Task: estimate the r2SCAN meta-GGA result for A15 AuV₃ (space group Pm3̄n) (+1.5% (111) biaxial strain).
Answer: N(E) within ~0.2 eV of EF 1.589 states/eV per atom and direction-averaged in-plane stress σip (positive for tension) 3.704 GPa

Task: estimate the DFT (PBEsol) result for AuEuFTe (space group P4/nmm).
Answer: N(E) within ~0.2 eV of EF 1.816 states/eV per atom, spin polarization around the Fermi energy 98.95 %, shear modulus (VRH average) 13.60 GPa, Hill-averaged Young's modulus 38.02 GPa, C11 96.55 GPa and C12 51.38 GPa